We ran PET-OMat-S (machine-learned potential) on a neutral Ir vacancy in IrCuAl2 (Cmme) (32-atom cell, from the pure elements) and found that its defect formation energy is 3.20 eV.